When intermetallic Mg5Zn6 (space group Cmmm, orthorhombic) is calculated with r²SCAN, the G-modulus is 37 GPa and the Young's modulus is 93 GPa.
We ran r²SCAN on the zirconium tungsten nitride Zr3WN6 (space group I2_13, cubic) and found that its V/N is 12.5 Å³/atom.
When Sb3Te2Se2 (space group C2/m) is calculated with r2SCAN+rVV10, from the Fermi surface, the average plasma frequency is 4.35 eV.
We ran r2SCAN+rVV10 on TlRb2SbBr6 (space group Fm-3m, cubic) and found that its calculated energy gap is 1.04 eV.
When Er6MnTe2 (space group P-62m) is calculated with r²SCAN (remark: 4f moments left out), the largest local moment is 3.38 μ_B, the magnetization is 0.05 T, the magnitude of the spin polarization at the Fermi level is 22 % and the min(E_non-FM) − EFM is 42 meV per magnetic atom.
We ran r²SCAN on the (111) facet of palladium telluride Pd13Te3 (space group Fd-3m, cubic) and found that its surface energy σ is 1.17 J/m².
We ran phonons at Γ and the response to a field (r2SCAN) on In4Se3S (space group P6_3mc, hexagonal) and found that its DC dielectric constant specified in the AMSET settings is 8.9 and its effective energy of the polar optical phonons is 29 meV.
When silver dichloride (space group P-1, triclinic) is calculated with r2SCAN+rVV10, the magnetization M is 0.00 μ_B/atom.
We ran r²SCAN on intermetallic Zr2Au2In (space group P4/mbm, tetragonal) and found that its heat of formation is -0.57 eV atom⁻¹.
We ran r2SCAN+rVV10 on the magnesium mercury tin phosphide MgHgSn2P4 (space group I-4, tetragonal) and found that its V/N is 24.9 Å³/atom.
We ran r²SCAN on the calcium lanthanum silicide CaLaSi4 (space group I-4m2, tetragonal) and found that its G-modulus is 47 GPa and its Young's modulus is 116 GPa.
We ran r²SCAN on the indium sulfide In3S4 (space group C2/m, monoclinic) and found that its heat of formation is -0.70 eV atom⁻¹.
When the (101) surface of Tb5Tl3 (space group I4/mcm) is calculated with r²SCAN (remark: perhaps lowered by a distortion), the surface energy σ is 1.01 J/m².
When MgAg2GeSe4 (space group I-4, tetragonal) is calculated with HSE, the magnetization M is 0.00 μ_B/atom.
We ran r²SCAN on Cu2Te2Se (space group P-1, triclinic) and found that its plasma energy ħω_p (r2SCAN) is 2.01 eV, its r2SCAN resistivity of a square wire of width 8 nm at room temperature is 148.5 μΩ cm, its Ziman resistivity ρe-ph at T = 77 K (r²SCAN) is 30.30 μΩ cm, its Drude relaxation time at room temperature is 8.8 fs, its r2SCAN relative temperature coefficient of the electron-phonon resistivity, d(ln ρ)/dT, at room temperature is 0.341 % per K and its r2SCAN electrical resistivity anisotropy ratio (max/min) is 5.74.
When the titanium tantalum nitride Ti4TaN4 (space group I4/m, tetragonal) is calculated with isotropic Eliashberg theory in r2SCAN, the superconducting transition temperature from isotropic Eliashberg theory is 2.1 K.
When CuAsSe (space group Pmn2_1, orthorhombic) is calculated with GGA-PBEsol, the electrical resistivity of a square nanowire 8 nm wide at room temperature is 42.9 μΩ cm.
When intermetallic MgZrBi (space group P4/nmm, tetragonal) is calculated with r2SCAN+rVV10, the theoretical density is 7.44 g/cc, the energy relative to the most stable decomposition products is -87 meV atom⁻¹, the cohesive energy Ec is 3.90 eV atom⁻¹ and the Fermi-level density of states is 0.23 per eV per atom.
We ran G0W0@r2SCAN, with spin-orbit coupling where it matters, averaged at 300 K, over all directions on the lanthanum magnesium titanium oxide La10MgTi7O30 (space group P3, trigonal) and found that its mean effective mass of conduction electrons from one-shot GW is 3.375 mₑ.
When the sodium manganese oxide Na2Mn3O7 (space group P-1, triclinic) is calculated with r2SCAN+U, the theoretical density is 3.91 g/cc and the energy relative to the most stable decomposition products is -57 meV atom⁻¹.
We ran r2SCAN+rVV10 on the (118) facet of intermetallic Pd7InGa2 (space group I4/mmm, tetragonal) and found that its electron work function is 4.71 eV.
When ZrHSe (space group P-6m2) is calculated with r2SCAN+rVV10, the magnetization M is 0.00 μ_B/atom.
We ran Meep, on r2SCAN on Sc5SbSe4 (space group Immm, orthorhombic) and found that its 365 nm extinction ratio as a wire-grid polarizer is 14.3 dB and its 365 nm transmittance as a wire-grid polarizer is 69 %.
We ran r²SCAN on the sodium zinc indium telluride NaZn2InTe4 (space group I-42m, tetragonal) and found that its G-modulus is 12 GPa and its Young's modulus is 32 GPa.